Calculated properties

formula, space group, case, method, remark, result
tetragonal Ru3Ta2La, P4/mmm, "neutral Ru_Ta defect, 24-atom cell, μi = μi(pure element)", r2SCAN+SOC, doubtful: it includes the strain energy of another functional's geometry, formation enthalpy 2.3 eV
tetragonal AlAgSiS4, I-4, -, WC, -, calculated width of the largest electronic gap close to EF 2.680 eV; calculated electronic gap between occupied and empty levels 2.680 eV
monoclinic Bi2Rh, -, "(001) slab, d_slab = 12.3 Å", MACE-MPA-0 (machine-learned potential), doubtful, surface energy γ 0.6 J/m2
monoclinic PdPt4Rh3, C2/m, "Ru_Rh defect (next to 8 Pt and 4 Rh), 1 out of 12", DFT (r2SCAN), -, unit-cell edge length a 5.482 Å; unit cell dimension b 5.478 Å; c-axis length 8.260 Å; average of the 12 shortest interatomic distances from the doping site 2.717 Å; atomic volume change ΔΩ/Ω0 -0.077 %
monoclinic TiBa2O4, P21/c, -, HISS, -, calculated width of the largest electronic gap close to EF 6.510 eV; calculated electronic gap between occupied and empty levels 6.510 eV
monoclinic Ni5Co3, P2/m, -, SCAN+rVV10, -, "near-Fermi-level density of states (DOS, window half-width ≈ 0.4 eV) 0.891 states/eV per atom; degree of spin polarisation around EF -69.63 %; highest spin magnetic moment among all atomic sites 1.968 μ_B"
Ti2V2AlN3, P63/mmc, -, DFT (PBEsol), -, "near-Fermi-level density of states (DOS, window half-width ≈ 0.4 eV) 0.525 states/eV per atom; GH 152.7 GPa; modulus of elasticity (Hill average) 375.0 GPa; c11 450.3 GPa; c12 129.8 GPa; c13 124.9 GPa"
tetragonal IrMnSrP2, I-4m2, "(100) slab, d_slab = 7.9 Å", mBEEF, doubtful, work function φ 3.9 eV